[DD-r2SCAN] 4H-SiC (No. 186), complex formed by a C monovacancy and a Si monovacancy (V_C–V_Si), ground-state structure at each charge state q (remark: the spin is unsure; not checked against measurements): lowest eigenvalue of the elastic dipole tensor in charge state +1, with the Fermi level at the VBM (positive for lattice expansion) = -2.8 eV, middle principal elastic dipole moment at charge +1, Fermi level at VBM (sign convention: positive expands the crystal) = 0.2 eV, highest elastic dipole principal value for the defect with charge +1, Fermi level at the top of the valence band (expansion positive) = 5.1 eV
[HSE06] zinc blende Si₀.₅Ge₀.₅, complex formed by a Ge monovacancy and O at an interstitial site (V_Ge–Oᵢ), ordered alloy, total magnetic moment 0 μB for q = 0 and 1 μB for q = -1, metastable configuration for q = -1: generalized coordinate change ΔQ, charge states 0/-1 = 3.17 amu^½ Å, largest single-atom relaxation between charge states 0 and -1 = 0.21 Å